r²SCAN+rVV10 run on Si(100)-p(2×2) (clean, buckled dimers), surface Si atom (bonded to 3 Si, and to O of the adsorbate; 0.5 Å below the adsorbate-free surface's top heavy atom; one of 2 alike) beside intact adsorbed Ti(OMe)4, adsorption density 0.85 nm⁻² finished: shortest Si–Si bond = 2.34 Å, upper end of the Si–Si bond-length range = 2.38 Å, length of the Si-O bond to the adsorbed species = 1.78 Å